Computed values

With PET-OMat-S (machine-learned potential), we obtain for C1 N2 Ta1 Ti2 (Cm, No. 8) an E_f of -1.0 eV/atom.

With PET-OMAD-S (machine-learned potential), we obtain for Te4 Zr1 (P4/mcc, No. 124) an E_f of -0.6 eV/atom.

Calculations on Zr3ZnGa3Ge2 (P-62m) with MACE-MPA-0 (machine-learned potential) yield an E_f of -0.5 eV/atom.

Calculations on Cu3 Ir4 Pb2 (P-3m1, No. 164) with GGA-PBEsol yield an E_f of 0.4 eV/atom.

With GGA-PBEsol, we obtain for Ag4 Se4 Ti1 (I-42m, No. 121) an E_f of -0.4 eV/atom.

Calculations on Cu2 La2 Sn1 (Cmmm, No. 65) with LDA yield an E_f of -0.4 eV/atom.

With SevenNet-l3i5 (machine-learned potential), we obtain for C2 In1 Sc4 Si1 (P-6m2, No. 187) an E_f of -0.6 eV/atom.

With LDA, we obtain for As2 In5 N2 P1 (R3m, No. 160) (remark: doubtful: it includes the strain energy of another functional's geometry) an E_f of 0.0 eV/atom.

With rSCAN, we obtain for ZrWO4 (Pc) (remark: doubtful: it includes the strain energy of another functional's geometry) an E_f of -2.8 eV/atom.

With vdW-DF-cx, we obtain for PtNiO4 (P2/m) an E_f of -0.7 eV/atom.

Calculations on Ir1 Ta1 Zn1 (Imm2, No. 44) with LDA (remark: doubtful: it includes the strain energy of another functional's geometry) yield an E_f of -0.4 eV/atom.

With PET-OMat-S (machine-learned potential), we obtain for K2NaP (F-43m) an E_f of -0.2 eV/atom.

Calculations on Cu4 Pd1 Zn3 (Im-3m, No. 229) with SOGGA yield an E_f of -0.1 eV/atom.

With r²SCAN, we obtain for Al5 Co1 Ta2 (Cmmm, No. 65) (remark: not the ground state) an E_f of -0.2 eV/atom.

With LDA, we obtain for magnesium thioaluminate (R-3m, No. 166) (remark: doubtful: it includes the strain energy of another functional's geometry) an E_f of -1.3 eV/atom.

With LDA, we obtain for Cs2 Pb1 S4 Zn2 (C2/m, No. 12) (remark: doubtful: it includes the strain energy of another functional's geometry) an E_f of -1.0 eV/atom.

With PBEsol+SOC, we obtain for ordered Ta₀.₅Nb₀.₅W₂ (Cmm2, No. 35) (remark: doubtful: it includes the strain energy of another functional's geometry) an E_f of 0.0 eV/atom.

With r²SCAN+rVV10, we obtain for VMnIrNi (Pmmm) (remark: doubtful) an E_f of -0.4 eV/atom.

With HSE06+D3(BJ), we obtain for hafnium nitride iodide (P4/nmm, No. 129) an E_f of -1.7 eV/atom.

With GGA-PBEsol, we obtain for Cl6 Sn1 Zr1 (R-3, No. 148) an E_f of -1.6 eV/atom.

Calculations on Al1 Ta2 W1 (Fm-3m, No. 225) with r²SCAN yield an E_f of -0.1 eV/atom.

Calculations on SrNiAuAg (R3m) with MACE-MPA-0 (machine-learned potential) yield an E_f of -0.2 eV/atom.

With AM05, we obtain for Mo1 Nb1 Si4 (C2/m, No. 12) (remark: doubtful: it includes the strain energy of another functional's geometry) an E_f of -0.6 eV/atom.

With HSE06, we obtain for Hf1 N1 Sc1 Zr2 (P4/mmm, No. 123) (remark: doubtful: it includes the strain energy of another functional's geometry) an E_f of -0.7 eV/atom.